DFT results

GGA-PBE run on rhombohedral GaP [#166], (0001) surface plane, 12.6 Å thick finished: work function = 4.4 eV; vs experimental value: GaP (F-43m): work function 4.8 eV
rev-vdW-DF2 run on rhombohedral FeCl2 [#166], freestanding sheet, 2-layer slab finished: cleaving energy = 0.2 J/m^2
r²SCAN run on hexagonal CoNi [#187], (11-20) surface plane, 7.3 Å thick (remark: doubtful: it includes the strain energy of another functional's geometry) finished: γ_surf = 2.6 J/m^2
GGA-PBEsol run on rhombohedral Hg5SSe4 [#160], (11-20) surface plane, 8.6 Å thick finished: mean nearest-neighbour (NN) spacing = 2.563 angstrom, film thickness measured between the outermost atomic centers = 7.008 angstrom, shortest interatomic distance = 2.479 angstrom
HSE run on trigonal HfSSe [#156], freestanding sheet, 2-layer slab finished: computed lowest direct bandgap = 2.358 eV
optB86b-vdW run on BP, Si atom occupying a B lattice site (Si_B) in a sheet, on 1 of 16 sublattice sites finished: ionization potential (IP) = 5.0 eV
GGA-PBEsol run on orthorhombic Ti2NbAl5 [#25] finished: a = 3.880 angstrom, unit cell dimension b = 3.998 angstrom, unit-cell parameter c = 8.116 angstrom
r²SCAN run on rhombohedral Ba2N [#166], (11-20) surface plane, 5.9 Å thick (remark: doubtful: it includes the strain energy of another functional's geometry) finished: γ_surf = 0.4 J/m^2